First-principles data

With r2SCAN+D3(BJ), we obtain for the (11-20) ZnGaAsS surface [R3m, rhombohedral] (film 5.9 angstroms in thickness) a calculated band-gap energy of 1.43 eV.
Calculations on a two-dimensional (2D) nanosheet of Mo2VSe6 [Cm, monoclinic] (1-layer slab) with BEEF-vdW (remark: doubtful: it includes the strain energy of another functional's geometry) yield a ΔHf of -0.58 eV atom⁻¹.
With HSE06, we obtain for a Pt dopant on a Ni site (Pt(Ni)) in CaNi4Ga8 [C2/m, monoclinic] (1 of 8 replaced) an electronic DOS in a window of about ±0.4 eV centered on the Fermi energy of 0.266 states/eV per atom.
Calculations on Y4SiPTe2 [P2/m, monoclinic] with HSE06 yield an electronic DOS in a window of about ±0.4 eV centered on the Fermi energy of 0.243 states/eV per atom.